DFT results

We ran PBE0@PBE on BiNaF4(11-20) surface (R-3m) (film thickness 6.2 Å) and found that its theoretical energy band gap is 5.98 eV.

We ran PBE+D3 on a freestanding sheet of ordered SnS1.5Se0.5 (Cm) (1 monolayer) and found that its theoretical energy band gap is 1.08 eV.

We ran DFT (PBE) on K2NiF4-type RuBa2O4(001) surface (I4/mmm) (film thickness 13.6 Å) and found that its theoretical energy band gap is 0.00 eV.

We ran HSE06@PBE on a freestanding sheet of ordered In0.5Ga0.5S0.5Se0.5 (R3m) (3 layers thick) and found that its theoretical energy band gap is 1.50 eV.

When BaNaP (P-62m) is calculated with HSE03, the theoretical energy band gap is 1.31 eV.

When Ga2NP(11-20) surface (P3m1) (film thickness 5.3 Å) is calculated with DFT (r2SCAN), the theoretical energy band gap is 1.36 eV.

When LiCoO4 (Cmmm) is calculated with DFT (PBEsol), the theoretical energy band gap is 0.00 eV.

When the (100) surface of LiBGeO4 (I-4) (11.4 Å film) is calculated with HSE06@PBE, the theoretical energy band gap is 5.19 eV.